Calculated properties

Compound  System  Theory  Shortest Cr-Al distance from the solute [Å]  Shortest Cr-Rh distance from the solute [Å]  Hirshfeld magnetic moment of the Cr solute [μB]  Voronoi volume of the Cr solute [Å³]
Cr substituting for Rh at the Σ3 (111)[1-10] symmetric tilt grain boundary in CsCl-type RhAl  most stable site, one solute atom per 0.61 nm²  r²SCAN  2.77  3.08  3.54  16.9